Simulation summary

Task: estimate the binary-encounter-Bethe (BEB) theory on Hartree-Fock orbitals with an ωB97M-V threshold result for gaseous SeMe(vinyl) (name: methyl(vinyl)selenium) (remark: this method missed its lab check).
Answer: peak value of the total electron ionisation cross-section Q_ion 12.0 Å²

Task: estimate the binary-encounter-Bethe (BEB) theory on G0W0 levels//ωB97X-D3(BJ) result for gaseous Co(OMe)2 (name: dimethoxocobalt) (remark: not checked against measurements).
Answer: peak value of the total electron ionisation cross-section Q_ion 13.5 Å² and E(σ_max) for electron-impact ionization 90 eV

Task: estimate the binary-encounter-Bethe (BEB) theory on G0W0 levels//ωB97X-D3(BJ) result for gaseous LaCl3(AsH3) (name: (arsine)trichlorolanthanum) (remark: not checked against measurements).
Answer: peak value of the total electron ionisation cross-section Q_ion 21.5 Å² and E(σ_max) for electron-impact ionization 64 eV

Task: estimate the binary-encounter-Bethe (BEB) theory on G0W0 levels//ωB97X-D3(BJ) result for gaseous AlOCl2 (name: dichlorooxoaluminium) (remark: this method missed its lab check).
Answer: peak value of the total electron ionisation cross-section Q_ion 10.2 Å²

Q: What does binary-encounter-Bethe (BEB) theory on G0W0 levels//ωB97X-D3(BJ) give for gaseous AlH2(NHMe) (name: dihydrido(methylamido)aluminium) (remark: this method missed its lab check)?
A: The peak value of the total electron ionisation cross-section Q_ion is 9.63 Å².

Task: estimate the binary-encounter-Bethe (BEB) theory on G0W0 levels//ωB97X-D3(BJ) result for gaseous CoF2Cl (name: chlorodifluorocobalt) (remark: not checked against measurements).
Answer: peak value of the total electron ionisation cross-section Q_ion 8.38 Å² and E(σ_max) for electron-impact ionization 104 eV

Task: estimate the binary-encounter-Bethe (BEB) theory on Hartree-Fock orbitals with an ωB97M-V threshold result for gaseous TeCl(NCO) (name: chloro(isocyanato)tellurium) (remark: this method missed its lab check).
Answer: peak value of the total electron ionisation cross-section Q_ion 11.3 Å²

Q: What does binary-encounter-Bethe (BEB) theory on Hartree-Fock orbitals with an ωB97M-V threshold give for gaseous SeMe(NHtBu) (name: (tert-butylamido)(methyl)selenium) (remark: this method missed its lab check)?
A: The peak value of the total electron ionisation cross-section Q_ion is 19.9 Å².

Q: What does binary-encounter-Bethe (BEB) theory on G0W0 levels//ωB97X-D3(BJ) give for gaseous AlCl(OH2) (name: aquachloroaluminium) (remark: this method missed its lab check)?
A: The peak value of the total electron ionisation cross-section Q_ion is 9.89 Å².

Q: What does binary-encounter-Bethe (BEB) theory on Hartree-Fock orbitals with an ωB97M-V threshold give for gaseous In(SH) (name: (sulfanyl)indium) (remark: this method missed its lab check)?
A: The peak value of the total electron ionisation cross-section Q_ion is 8.78 Å².

Task: estimate the binary-encounter-Bethe (BEB) theory on G0W0 levels//ωB97X-D3(BJ) result for gaseous Pt(PF3)2 (name: bis(trifluorophosphine)platinum) (remark: not checked against measurements).
Answer: peak value of the total electron ionisation cross-section Q_ion 19.0 Å² and E(σ_max) for electron-impact ionization 94 eV

Task: estimate the binary-encounter-Bethe (BEB) theory on Hartree-Fock orbitals with an ωB97M-V threshold result for gaseous Al(SH)3 (name: tris(sulfanyl)aluminium) (remark: this method missed its lab check).
Answer: peak value of the total electron ionisation cross-section Q_ion 14.5 Å²

Q: What does binary-encounter-Bethe (BEB) theory on Hartree-Fock orbitals with an ωB97M-V threshold give for gaseous Ti(NH2)3 (name: triamidotitanium) (remark: not checked against measurements)?
A: The peak value of the total electron ionisation cross-section Q_ion is 11.7 Å².

Q: What does binary-encounter-Bethe (BEB) theory on Hartree-Fock orbitals with an ωB97M-V threshold give for gaseous As(OMe) (name: methoxoarsenic) (remark: this method missed its lab check)?
A: The peak value of the total electron ionisation cross-section Q_ion is 7.99 Å².

Task: estimate the binary-encounter-Bethe (BEB) theory on G0W0 levels//ωB97X-D3(BJ) result for gaseous Ca(allyl) (name: (allyl)calcium) (remark: this method missed its lab check).
Answer: peak value of the total electron ionisation cross-section Q_ion 13.4 Å²

Task: estimate the binary-encounter-Bethe (BEB) theory on G0W0 levels//ωB97X-D3(BJ) result for gaseous B(O)H (name: hydridooxoboron) (remark: this method missed its lab check).
Answer: peak value of the total electron ionisation cross-section Q_ion 3.51 Å²

Q: What does binary-encounter-Bethe (BEB) theory on Hartree-Fock orbitals with an ωB97M-V threshold give for gaseous InMe(dmae) (name: (2-dimethylaminoethoxo)(methyl)indium) (remark: this method missed its lab check)?
A: The peak value of the total electron ionisation cross-section Q_ion is 20.7 Å².

Q: What does binary-encounter-Bethe (BEB) theory on G0W0 levels//ωB97X-D3(BJ) give for gaseous GeH(NH2)3 (name: triaminogermane) (remark: this method missed its lab check)?
A: The peak value of the total electron ionisation cross-section Q_ion is 12.3 Å².

Q: What does binary-encounter-Bethe (BEB) theory on Hartree-Fock orbitals with an ωB97M-V threshold give for gaseous W(O)Et4 (name: tetraethyloxotungsten) (remark: not checked against measurements)?
A: The peak value of the total electron ionisation cross-section Q_ion is 28.0 Å² and the E(σ_max) for electron-impact ionization is 76 eV.

Q: What does binary-encounter-Bethe (BEB) theory on Hartree-Fock orbitals with an ωB97M-V threshold give for gaseous SeI (name: selenium monoiodide) (remark: this method missed its lab check)?
A: The peak value of the total electron ionisation cross-section Q_ion is 9.38 Å².